Q: What does DFT-PBEsol give for Pd₆CoIn₂ (C2/m)?
A: The ρ is 11.18 g/cm³, the mean distance to the closest neighbouring atom is 2.662 angstrom, the a is 7.396 angstrom, the unit-cell edge length b is 4.603 angstrom, the length of lattice vector c is 8.143 angstrom and the angle β between the conventional lattice vectors a and c is 96.76 °.

Task: estimate the rev-vdW-DF2 result for Sn₃Se₅Te (Cm).
Answer: ρ 6.133 g/cm³, mean distance to the closest neighbouring atom 2.799 angstrom, a 12.10 angstrom, unit-cell edge length b 3.933 angstrom, length of lattice vector c 10.54 angstrom and angle β between the conventional lattice vectors a and c 108.4 °